First-principles data

Ta3WMo2 (Cmmm, #65), (100) surface, 6.9 Å thick film
functional: r²SCAN
mean distance to the nearest neighbour: 2.740 Å
distance between the film's outermost nuclei: 4.701 Å
shortest distance between two atoms: 2.700 Å

Co2AlSi (Fm-3m, #225), (110) surface, 3.9 Å thick film
functional: HSE06
calculated band gap: 0.0 eV

GeS2 (I-42d), Nb substituting for Ge, 1 in 10
functional: LDA
net spin moment of the cell: 1 μB
largest spin moment on one atom: 0.482 μB

Y5CuGa4 (P4/mmm, #123)
functional: GGA-PBEsol
volume: 22 Å³/atom

Hf4Ru3Ir (I4/mmm, #139), (100) surface, 9.1 Å thick film
functional: HISS
remark: doubtful: it includes the strain energy of another functional's geometry
surface energy: 2.4 J/m2

BaPt2Ga2, (100) film, about 9 Å thick, with tin in place of the outermost gallium
functional: r²SCAN
density of states within about 0.2 eV of the Fermi level: 0.563 states/eV per atom

D022 VAl3, Mg_Al center (site 1 of 2), 1 out of 27
functional: r²SCAN
substitution energy: 1.0 eV

Be2SnSiAs4 (I-4), Bi substituting for As, 12.5% Bi
functional: HSE06
calculated widest gap near the Fermi level: 0.868 eV
calculated gap between filled and empty levels: 0.868 eV

Sc4BBrCl4 (C2/m, #12)
functional: HISS
density of states within about 0.4 eV of the Fermi level: 0.281 states/eV per atom

ScAgGa (P-6m2, #187), H_i^0 center, 36-atom supercell
functional: r²SCAN
largest shift of a host atom: 0.253 Å

Ca3NiAl3Si2 (P-62m, #189), (10-10) surface, 5.9 Å thick film
functional: BLYP
remark: doubtful: it includes the strain energy of another functional's geometry
surface energy: 0.9 J/m2

Li2Cu2TiS4 (I-42m), (001) surface, 11.2 Å film
functional: GGA-PBEsol
electron affinity: 2.1 eV

TaCrB4 (P6/mmm, #191), Co_Cr center, 1 out of 4
functional: r²SCAN
remark: doubtful
substitution energy: 1.3 eV

Hf2ZrC2N (P3m1, #156)
functional: HSE06
density of states within about 0.2 eV of the Fermi level: 0.136 states/eV per atom

TlAlMo2O8 (P-3m1, #164), V_O^0 center (1-fold site), 36-atom supercell
functional: GW (G₀W₀@r2SCAN)
remark: doubtful
calculated widest gap near the Fermi level: 3.626 eV

Ga5N2P2As (Imm2, #44), (100) surface, 3.6 Å thick film
functional: HISS
remark: doubtful: it includes the strain energy of another functional's geometry
surface energy: 0.6 J/m2

Ba4SrSn3O12 (Im-3m, #229), H_i^0 center, 40-atom supercell
functional: LDA
density of states within about 0.4 eV of the Fermi level: 0.705 states/eV per atom

BaMgS2 (Pmmn, #59), (010) surface, 12.5 Å thick film
functional: HISS
ionization energy: 5.5 eV

LaSc2In3 (P4/mmm), (110) surface, 10.2 Å film
functional: GGA-PBEsol
density of states within about 0.2 eV of the Fermi level: 0.796 states/eV per atom

Ru4PdSi5 (P4/mmm, #123)
functional: HSE06
remark: doubtful: it includes the strain energy of another functional's geometry
formation energy: -0.7 eV/atom

Pt8CuAg3 (P-4m2, #115)
functional: MACE-MPA-0 (machine-learned potential)
formation energy: 0.1 eV/atom

Ru2Ir2CuAl3 (R-3m, #166), (11-20) surface, 4.2 Å thick film
functional: r²SCAN
surface energy: 2.5 J/m2

MgLa2Ni4Ge3 (P-4m2, #115)
functional: HSE06
density of states within about 0.4 eV of the Fermi level: 0.491 states/eV per atom

WC-type NbN (P-6m2, #187), Mo_Nb center, x_Mo = 5.56%
functional: r²SCAN
lattice constant a: 2.948 Å
lattice constant c: 2.872 Å
mean distance from the doped site to its 6 nearest neighbours: 2.209 Å
change in volume per atom: -0.466 %

AuAg (Pmma), (110) surface, 12.2 Å film
functional: AM05
work function: 4.5 eV

PtAgF6 (R-3, #148), Pt_Ag^0 center, 32-atom supercell
functional: SCAN+rVV10
density of states within about 0.4 eV of the Fermi level: 0.623 states/eV per atom

Au5Cu3Sn8 (P-3m1, #164), Si_Sn center (site 4 of 4), 1 out of 24
functional: r²SCAN
lattice constant a: 4.264 Å
lattice constant c: 21.39 Å
mean distance from the doped site to its 6 nearest neighbours: 2.620 Å
change in volume per atom: -0.945 %

Na2UO3 (C2/m, #12)
functional: r²SCAN
largest spin moment on one atom: 1.646 μB

CaGa4O7 (C2/c), B substituting for Ga (site 2 of 2), 1 in 16
functional: HSE06
substitution energy: -0.5 eV

Zr4InC2S (P-6m2)
functional: GGA-PBEsol
volume: 16 Å³/atom

Sb4O5Br2 (P21/c, #14), V_Br^0 center, 44-site supercell, all Δμ = 0 relative to the elemental phases
functional: GGA-PBEsol
remark: doubtful: the cell isn't fully relaxed
formation energy: 2.8 eV

L21 FeCo2Ge, Al_Fe center, 1 out of 8
functional: SevenNet-0 (machine-learned potential)
substitution energy: -0.8 eV